First-principles data

MoTe₂, 2D sheet / HSE06 / electron affinity (EA) 3.68 eV
AlCl₃, 2D sheet, +3% biaxial strain in its plane / PBEsol / electron affinity (EA) 2.57 eV
GeBiInS4, sheet / PBE (remark: doubtful) / electron affinity (EA) 5.76 eV
InSe, 2D sheet / PBE+D4 / electron affinity (EA) 4.56 eV
W₂Se₃Te, 2D sheet, +0.8% biaxial strain in its plane / RPBE (remark: doubtful) / electron affinity (EA) 3.32 eV
SnGeSe₄, 2D sheet / PBE / electron affinity (EA) 5.44 eV
Pt2SSe3, sheet, +2.4% biaxial strain in its plane / PBE (remark: doubtful) / electron affinity (EA) 4.72 eV
Na₂H₆SnSe₆, 2D sheet / PBEsol / electron affinity (EA) 3.46 eV
InS, 2D sheet, on the lattice of InSe / HSEsol / electron affinity (EA) 4.64 eV
HfSSe, 2D sheet / r2SCAN (remark: doubtful) / electron affinity (EA) 4.91 eV
PtSnSe₄, 2D sheet, -1.2% uniaxial strain in its plane, at right angles to a shortest lattice vector / r2SCAN / electron affinity (EA) 4.75 eV
TiHfSe₄, 2D sheet / r2SCAN / electron affinity (EA) 5.41 eV
ZnCdCl₄, 2D sheet / HSE06 / electron affinity (EA) 3.02 eV
ZnSnSSe, 2D sheet / PBEsol (remark: doubtful) / electron affinity (EA) 4.73 eV
PbSn₃O₄, 2D sheet, -0.8% uniaxial strain in its plane, at right angles to a shortest lattice vector / optB86b-vdW (remark: doubtful) / electron affinity (EA) 2.89 eV
GaBiSnSe₄, 2D sheet / HSE03 (remark: doubtful) / electron affinity (EA) 4.93 eV
Ge₂PBr, 2D sheet, -2.4% uniaxial strain along a shortest lattice vector / HSE06@PBE / electron affinity (EA) 4.13 eV
MoSe₂, 2D sheet / PBE / electron affinity (EA) 3.89 eV
Pb2SSe, sheet, +2% uniaxial strain in its plane, at right angles to a shortest lattice vector, other dimensions held / PBE (remark: doubtful) / electron affinity (EA) 3.02 eV
YOBr, 2D sheet, on the lattice of SbOBr / PBEsol / electron affinity (EA) 2.52 eV
GaIn₂Sb₃S₉, 2D sheet / PBEsol (remark: doubtful) / electron affinity (EA) 4.61 eV
CuSbBr₄, 2D sheet / HSE06 / electron affinity (EA) 4.03 eV
WSeTe, 2D sheet, +1% biaxial strain in its plane / HSE06 (remark: doubtful) / electron affinity (EA) 3.81 eV
AsSbSe₂Te, 2D sheet / HSE06 (remark: doubtful) / electron affinity (EA) 4.35 eV
WTe₂, 2D sheet / r2SCAN / electron affinity (EA) 3.75 eV
Sb₂Se₃, 2D sheet / r2SCAN+D4 / electron affinity (EA) 4.80 eV
Pb₂TeSe, 2D sheet / PBE (remark: doubtful) / electron affinity (EA) 3.33 eV
ZrSSe, 2D sheet / rSCAN (remark: doubtful) / electron affinity (EA) 5.14 eV
MoS2, sheet / PBEsol / electron affinity (EA) 4.16 eV
SnSb₂Te₄, 2D sheet, -0.8% biaxial strain in its plane / r2SCAN / electron affinity (EA) 4.11 eV
GaIn₅Se₆, 2D sheet, +1.5% biaxial strain in its plane / PBE+D3(BJ) (remark: doubtful) / electron affinity (EA) 4.57 eV
CaH₂O₂, 2D sheet / PBEsol+U / electron affinity (EA) 1.12 eV